Simulation summary

a free-standing (001) film of 5 cation layers cut from tetragonal (P42/nmc) HfO2 (indexed on a 3.6 × 3.6 × 5.2 Å cell, bare) was studied in r2SCAN+rVV10 (remark: not checked against measurements; it may have no barrier to the lower form; only metastable), where its surface stress along the 5.04 Å cell edge (tensile positive) equals 2.26 N/m, its τ_⊥ (surface stress normal to the 5.04 Å cell edge, tension positive) equals 2.26 N/m and its abs. shear surface stress (along the 5.04 Å cell axis) equals 0.03 N/m. a free-standing (101) film of 4 cation layers cut from polar orthorhombic (Pca21) Hf0.5Zr0.5O2 (polar axis c, Hf and Zr in alternate planes, 1×2 cell, with 1 × (O²⁻ added on the positive face and O²⁻ taken off on the negative face) per 74 Å² cell) was studied in r2SCAN+rVV10 (remark: not checked against measurements; it may have no barrier to the lower form; only metastable), where its surface stress along the 5.04 Å cell edge (tensile positive) equals -1.62 N/m, its τ_⊥ (surface stress normal to the 5.04 Å cell edge, tension positive) equals 3.88 N/m and its abs. shear surface stress (along the 5.04 Å cell axis) equals 0.18 N/m.